{"formula": "amorphous 1:3:2 indium-gallium-zinc oxide", "case": "O atom (neighbours Ga at 1.84 Å (which has 4 O), Ga at 1.90 Å (5 O), In at 2.11 Å (5 O); 2.9 Å from the defect) at an O vacancy (charge +2; the missing O was bonded to 2 Ga and 1 Zn; nearest metals Ga at 1.9 Å, Zn at 2.6 Å, Ga at 2.6 Å, Ga at 3.3 Å and Zn at 3.4 Å), 1 eV broadening, energies calibrated against the measured ZnO peak", "xc": "r2SCAN with a full core hole", "remark": "such values missed their lab check; a learned potential made the glass", "peak energy of the O K-edge absorption (5th of 5 peaks) [eV]": 544.8}
{"formula": "Si(100)-(2×1) with a monolayer of hydrogen (one H on every dimerized Si)", "case": "reaction Si-H* + Zr(NEtMe)4 → Si-NEtMe* + ZrH(NEtMe)3 (ligand's swap with surface hydrogen), calculated in a cell of 1.18 square nanometers", "xc": "r2SCAN+rVV10", "remark": "crowded by its periodic images; the saddle covers only part of the step; so low a frequency is only rough", "lower bound on the transition state's imaginary frequency [cm-1]": 93}
{"formula": "cubic Cu₂O", "sg": "Pn3̄m", "case": "complex of Na incorporated on the Cu sublattice and Zn incorporated on the Cu sublattice, charge +1, atom: O with 1 Zn at 1.83 Å, 2 Cu at 1.83 Å and 1 Na at 2.12 Å, 1.8 Å from the defect", "xc": "HSE06 ΔSCF on r2SCAN geometries", "remark": "such values missed their lab check", "core-level O 1s binding-energy shift (relative to the perfect crystal) [eV]": 0.18}
{"formula": "hexacoordinate site on the (011̄2) face of GaF₃", "case": "ligand transfer F* + SiHCl(CH3)2 → Cl* + SiHF(CH3)2, which hands Cl to a top Ga atom (originally bonded to 6 F), simulation cell with a 2.01 nm² cross-section parallel to the surface", "xc": "ωB97M-V//r2SCAN+rVV10", "remark": "not checked against measurements", "energy of the most strongly bound state found (relative to the separated reactants) [eV]": -2.06, "reaction energy (from the most strongly bound state found to the separated products) [eV]": 1.42}
{"formula": "amorphous Al₂O₃ surface with OH at an areal density of 7.2 nm⁻²", "case": "Ru atom (in a molecule with no bond to the surface; bonded to 7 C) of intact adsorbed tricarbonyl(1,3-cyclohexadiene)ruthenium, adsorbed at a surface density of 0.90 × 10¹⁴ per cm²", "xc": "HSE06 ΔSCF on r2SCAN+rVV10 geometries", "remark": "not checked against measurements; one small patch, and a learned potential made the glass; the surface is metastable, as it has a lower form; less sure for a transition metal in a compound", "core-level Ru 3d5/2 binding-energy shift (relative to Ru bonded to 7 C in gaseous Ru(chd)(CO)3) [eV]": -0.17}
{"formula": "gas-phase oxidative addition Cu(hfac) + HCl → CuH(hfac)Cl", "case": "hfac: hexafluoroacetylacetonate", "xc": "ωB97M-V on a saddle from the learned potential OrbMol-v2", "remark": "not checked against measurements; DFT didn't confirm this saddle", "transition-state electronic energy relative to the separated reactants (triplet path) [kJ/mol]": 277.2}
{"formula": "HfZrO4", "sg": "P-1", "case": "interstitial Ta, an ordered alloy", "xc": "r²SCAN", "Bader charge of the Ta atom (defect charge 0) [e]": 1.40, "Bader charge of the Ta atom (defect charge -1) [e]": 1.27}
{"formula": "clean Ag(100) surface after uptake of 12.0 F atoms/nm²", "case": "simulation cell with a 1.33 nm² cross-section parallel to the surface", "xc": "r2SCAN+rVV10", "remark": "a rebuilt layer, which a real surface needn't reach", "number of broken back bonds in the cell": 16}
{"formula": "oxygen vacancy near the a-Al₂O₃/a-SiO₂ interface", "case": "2.6 angstroms inside the Al₂O₃ (amorphous) from interface 1", "xc": "TASK", "remark": "one site in one model; a metastable level in HSE06; includes a wider rearrangement of the stack; the same calculation in HSE06 missed its lab check", "transition level above valence band of amorphous Al2O3 (-1/-2) [eV]": 4.51}
{"formula": "amorphous SiO₂ with an areal OH density of 4.1 groups/nm²", "case": "reaction O-H* + O-PCl2* → (O)2PCl* + HCl (later ligand exchange; following O-H* + PCl3 → O-PCl2* + HCl; the grafted P is bonded to one O of the surface), cell cross-section 1.45 nm² parallel to the surface", "xc": "ωB97M-V//r2SCAN+rVV10 with a CCSD(T) cluster correction", "remark": "r2SCAN+rVV10 missed its lab check on barriers; one patch of a glass that a learned potential made", "activation barrier [eV]": 1.48, "reverse barrier (from the adsorbed products) [eV]": 1.58}
{"formula": "the reaction CH3CH2I* → CH2CH2I* + H* on Rh(111) precovered with 1.3 hfac per nm²", "case": "1.57 nm² cell, hfac: hexafluoroacetylacetonate", "xc": "rev-vdW-DF2", "remark": "further bonds break past the saddle", "C-H distance in the transition state (breaking bond) [Å]": 1.57, "magnitude of the transition state's imaginary frequency (rigid slab) [cm-1]": 925, "net Bader charge on the adsorbate in the transition state [e]": 0.29, "zero-point correction to the forward barrier [eV]": -0.16}
{"formula": "Al(CH₃CH(CH₂)CH₃)Cl₂ on the Al-terminated NiAl(100) surface", "xc": "detailed balance with unit sticking on optB88-vdW//rev-vdW-DF2", "remark": "the same calculation in rev-vdW-DF2 missed its lab check on binding energies", "log10 of the desorption rate constant in s⁻¹ (200 °C)": -11.2, "log10 of the desorption rate constant in s⁻¹ (300 °C)": -6.1, "log10 of the desorption rate constant in s⁻¹ (400 °C)": -2.6}
{"formula": "reactant complex of the gas-phase abstraction Co(tmeda)Cl2 + NH2 → Co(CH3N(CH2)CH2CH2N(CH3)CH3)Cl2 + NH3", "case": "triplet; tmeda: tetramethylethylenediamine", "xc": "r2SCAN-D4//ωB97X-D3(BJ)", "remark": "not checked against measurements; spin-contaminated", "enthalpy at 298 K relative to the separated reactants [kJ/mol]": -113.8}
{"formula": "aqueous-phase [Au(C₂H₈N₂)(OH)(H₂O)]2+", "case": "square planar, singlet, ligand bound by 2 amine N; ligand, in any protonation state: ethylenediamine", "xc": "ωB97M-V/SMD//B3LYP-D4 with no outer waters", "intrinsic atomic orbital charge on Au [e]": 1.43, "intrinsic atomic orbital charge on the ethylenediamine ligand [e]": 0.84, "intrinsic atomic orbital charge on the water ligand [e]": 0.24, "intrinsic atomic orbital charge on the hydroxide ligand [e]": -0.51, "intrinsic atomic orbital charge on the most positive H [e]": 0.466}
{"formula": "aqueous [Ag(C3H3N2)2]⁻", "case": "linear, singlet, ligand bound by 2 ring N; ligand, in any protonation state: pyrazole", "xc": "ωB97M-V/SMD//B3LYP-D4 with no outer waters", "HOMO energy [eV]": -8.635, "LUMO energy (may be a diffuse state) [eV]": 1.172, "continuum solvation energy [kJ/mol]": -202.3, "dipole moment (about the center of mass) [D]": 3.33}
{"formula": "tetragonal Nb₄N₃", "sg": "I4/mmm", "case": "vanadium interstitial defect", "xc": "RPBE on r2SCAN geometries", "remark": "not checked against measurements", "solution energy (against bulk V) [eV]": 4.99}
{"formula": "O vacancy near the interface of orthorhombic Hf₀.₅Zr₀.₅O₂(100) on amorphous Al₂O₃", "case": "1.3 Å into the amorphous Al2O3 from interface 1, at a site bonded to 3 Al, Fermi level at the VBM of orthorhombic Hf0.5Zr0.5O2, against O2 molecules", "xc": "HISS", "remark": "one site in one model; includes a wider rearrangement of the stack; not converged with the cell's size; a lower structure may be missing; not checked against measurements", "formation energy (charge +2) [eV]": -2.29}
{"formula": "Si vacancy close to the interface between pseudomorphic Si and the underlying Si₀.₇₅Ge₀.₂₅(001)", "case": "at a depth of 7.6 Å in the Si₀.₇₅Ge₀.₂₅ from interface 1, with 1 Ge + 3 Si as nearest neighbors", "xc": "HSE", "remark": "one site in one model; this method missed its lab check", "isotropic Si-29 hyperfine coupling of the atom with the most spin (charge state +1) [MHz]": -270.9}
{"formula": "amorphous In-Ga-Zn oxide (In:Ga:Zn = 2:3:1)", "case": "Ga atom (bonded to 6 O; 2.51 Å from the defect) at interstitial H (charge -1; as a hydroxyl; nearest metals Ga at 2.4 Å, Ga at 2.5 Å, In at 2.6 Å, Ga at 2.7 Å and In at 2.9 Å)", "xc": "r²SCAN", "remark": "such values missed their lab check; a learned potential made the glass; it may ionize in a larger cell; metals trap two of the electrons, and in HSE06 such forms are almost never as stable as charge +1", "quadrupole coupling C_Q of ⁷¹Ga [MHz]": 14.1, "field-gradient asymmetry η": 0.71}
{"formula": "amorphous oxide of In and Ga in the atomic ratio 1:5", "case": "O atom (bonded to 1 In and 2 Ga; 3.20 Å from the defect) (the lower in coupling of 2 such) at an O vacancy (charge 0; the missing O was bonded to 3 Ga; nearest metals Ga at 1.4 Å, Ga at 1.6 Å, Ga at 2.8 Å, Ga at 3.2 Å and Ga at 3.4 Å)", "xc": "HSE06 on r2SCAN geometries", "remark": "such values missed their lab check; a learned potential made the glass", "quadrupole coupling C_Q of ¹⁷O [MHz]": 4.49}
{"formula": "clean monoclinic ZrO₂(1̄11)", "case": "ordered monolayer of the phosphonic acid C11H23O3P (R-PO(OH)2 → RPO3H* + H*, R = undec-10-enyl, H* on a surface anion), surface density 4.51 molecules per nm², 2 in each cell", "xc": "rev-vdW-DF2", "remark": "not checked against measurements; a proton has passed between the heads, so the equation gives their average form", "reaction energy per molecule (from the uncoated surface and the gas, negative if favourable) [eV]": -3.18, "reaction energy per area (from the uncoated surface and the gas, negative if favourable) [eV/nm²]": -14.3}
{"formula": "AlN:As (wurtzite, 8.33% of anion sites substituted)", "case": "Al₄₈N₄₄As₄ cell at zero stress, uniform ferroelectric switching through the h-BN-like structure", "xc": "r2SCAN+rVV10", "mean travel of the anions relative to the cations [Å]": 1.196, "effective charge of an anion over its travel [e]": -2.91}
{"formula": "amorphous oxide of In and Ga in the atomic ratio 2:1", "case": "O atom (bonded to 3 In and 1 Ga; 3.00 Å from the defect) at an O vacancy holding two H (charge +2; as one H on metal and a hydroxyl; the missing O was bonded to 2 In and 1 Ga; nearest metals Ga at 1.9 Å, In at 2.2 Å, In at 2.2 Å, In at 3.4 Å and In at 3.7 Å)", "xc": "r²SCAN", "remark": "not checked against measurements; a learned potential made the glass; without the cell's charged background, about 0.2 eV higher per unit of positive charge; with the core hole its sign may differ", "initial-state O 1s binding-energy shift (relative to its element's mean in the defect-free film) [eV]": 0.75, "initial-state O 1s binding-energy shift (relative to the same atom without the defect) [eV]": 0.18}
{"formula": "a-Ga₂O₃", "case": "Ga atom (bonded to 4 O; 3.76 Å from the defect) at an O vacancy holding two H (charge +2; as one H on metal and a hydroxyl; the missing O was bonded to 3 Ga; nearest metals Ga at 1.7 Å, Ga at 2.1 Å, Ga at 2.9 Å, Ga at 3.3 Å and Ga at 3.4 Å)", "xc": "r²SCAN", "remark": "not checked against measurements; a learned potential made the glass; without the cell's charged background, about 0.2 eV higher per unit of positive charge; with the core hole its sign may differ", "initial-state Ga 1s binding-energy shift (relative to its element's mean in the defect-free film) [eV]": 0.31, "initial-state Ga 1s binding-energy shift (relative to the same atom without the defect) [eV]": 0.24}